When CuSc2B4O10 (P21/c) is calculated with DFT-HSE06, the calculated smallest direct gap is 4.18 eV.